DFT results

IrAl3 [P63/mmc] (Na3As-type structure, in tension along [10-10], other stresses relaxed) was studied in r²SCAN, where its lateral strain ε_lat normal to the plane containing the load axis and [-12-10] at 1% longitudinal tensile strain equals 0.0 %, its lateral strain ε_lat normal to the plane containing the load axis and [-12-10] at 2.5% longitudinal tensile strain equals -0.1 %, its lateral strain ε_lat normal to the plane containing the load axis and [-12-10] at 5% longitudinal tensile strain equals -0.2 %, its lateral strain ε_lat normal to the plane containing the load axis and [-12-10] at 7.5% longitudinal tensile strain equals -0.3 %, its lateral strain ε_lat normal to the plane containing the load axis and [-12-10] at 10% longitudinal tensile strain equals -0.3 % and its lateral strain ε_lat normal to the plane containing the load axis and [-12-10] at 12.5% longitudinal tensile strain equals -0.4 %.

cubic AlN [F-43m, No. 216] (tensile axis ∥ [100], all other σij = 0) was studied in r²SCAN, where its transverse strain along [010] at 1% tensile strain equals -0.3 %, its transverse strain along [010] at 2.5% tensile strain equals -0.8 %, its transverse strain along [010] at 5% tensile strain equals -1.5 %, its transverse strain along [010] at 7.5% tensile strain equals -2.2 %, its transverse strain along [010] at 10% tensile strain equals -2.8 % and its transverse strain along [010] at 12.5% tensile strain equals -3.2 %.

SiO2 [P42/mnm] (rutile-type structure, in tension along [110], other stresses relaxed) was studied in r²SCAN (remark: past the first instability in r2SCAN), where its transverse strain along [001] at 20% tensile strain equals -3.8 %.

orthorhombic NiAl3 [Pnma, No. 62] (cementite structure with lattice parameters c < a < b, uniaxial tensile stress in the [001] direction, transverse stresses relaxed) was studied in r²SCAN, where its transverse strain along [100] at 1% tensile strain equals -0.3 %, its transverse strain along [100] at 2.5% tensile strain equals -0.7 %, its transverse strain along [100] at 5% tensile strain equals -1.4 %, its transverse strain along [100] at 7.5% tensile strain equals -1.9 %, its transverse strain along [100] at 10% tensile strain equals -2.5 % and its transverse strain along [100] at 12.5% tensile strain equals -3.2 %.

Within r²SCAN, HfC [Fm-3m] (in tension along [111], other stresses relaxed) (remark: past the first instability in r2SCAN) is found to have a lateral strain ε_lat normal to the plane containing the load axis and [1-10] at 17.5% longitudinal tensile strain of -2.3 %, a lateral strain ε_lat normal to the plane containing the load axis and [1-10] at 20% longitudinal tensile strain of -2.6 %, a lateral strain ε_lat normal to the plane containing the load axis and [1-10] at 22.5% longitudinal tensile strain of -2.9 %, a lateral strain ε_lat normal to the plane containing the load axis and [1-10] at 25% longitudinal tensile strain of -3.2 %, a lateral strain ε_lat normal to the plane containing the load axis and [1-10] at 27.5% longitudinal tensile strain of -3.4 % and a lateral strain ε_lat normal to the plane containing the load axis and [1-10] at 30% longitudinal tensile strain of -3.7 %.

Within r²SCAN, SiC [P63mc] (wurtzite structure, in tension along [0001], other stresses relaxed) is found to have a lateral strain ε_lat normal to the plane containing the load axis and [2-1-10] at 15% longitudinal tensile strain of -0.3 %, a lateral strain ε_lat normal to the plane containing the load axis and [2-1-10] at 16.2% longitudinal tensile strain of -0.3 % and a lateral strain ε_lat normal to the plane containing the load axis and [2-1-10] at 17.5% longitudinal tensile strain of -0.3 %.

GaN [F-43m] (in tension along [110], other stresses relaxed) was studied in r²SCAN, where its lateral strain ε_lat normal to the plane containing the load axis and [001] at 30% longitudinal tensile strain equals 1.6 % and its lateral strain ε_lat normal to the plane containing the load axis and [001] at 32.5% longitudinal tensile strain equals 0.5 %.

Within r²SCAN, an ordered substitutional alloy with Ag occupying 1/16 of the Ru sites in Ru [P6_3/mmc, No. 194] (neutral Ru15Ag supercell, space group P-6m2, uniaxial tension along [0001], all other stress components relaxed) (remark: run without spin, though a magnetic state lies lower at the highest stress) is found to have a lateral strain ε_lat normal to the plane containing the load axis and [2-1-10] at 1% longitudinal tensile strain of -0.2 %, a lateral strain ε_lat normal to the plane containing the load axis and [2-1-10] at 2.5% longitudinal tensile strain of -0.6 %, a lateral strain ε_lat normal to the plane containing the load axis and [2-1-10] at 5% longitudinal tensile strain of -1.0 %, a lateral strain ε_lat normal to the plane containing the load axis and [2-1-10] at 7.5% longitudinal tensile strain of -1.5 %, a lateral strain ε_lat normal to the plane containing the load axis and [2-1-10] at 8.8% longitudinal tensile strain of -1.7 % and a lateral strain ε_lat normal to the plane containing the load axis and [2-1-10] at 10% longitudinal tensile strain of -1.9 %.